{"formula": "ScPt₂Ga", "sg": "I-4m2", "xc": "r2SCAN", "average volume per atom [Å³ per atom]": 16}
{"formula": "MgO", "sg": "Fm-3m", "xc": "PET-MAD-S 1.6 (machine-learned potential)", "average κ_L at 300 K [W m⁻¹ K⁻¹]": 53.37, "direction-averaged lattice contribution to the thermal conductivity at 300 K with every element isotopically pure [W m⁻¹ K⁻¹]": 61.85, "experiment": "thermal conductivity = 37.7 W/(m K) (298 K)"}